Calculated properties

| crystal | space group | theory | spin polarisation of the current, negative for the minority spin [%] | lowest plasma frequency of any direction [eV] | highest plasma frequency of any direction [eV] | resistivity times mean free path [10⁻¹⁶ Ω m²] | resistivity times mean free path, along the best axis [10⁻¹⁶ Ω m²] | resistivity times mean free path, along the worst axis [10⁻¹⁶ Ω m²] |
|---|---|---|---|---|---|---|---|---|
| Mo2Si | I4/mcm | DFT (r2SCAN) | 0.00 | 4.01 | 6.10 | 9.9 | 6.3 | 13.9 |
| Li2Ti3Sb3 | P63/mcm | DFT (r2SCAN) | 0.00 | 0.71 | 0.98 | 81.2 | 73.6 | 102.4 |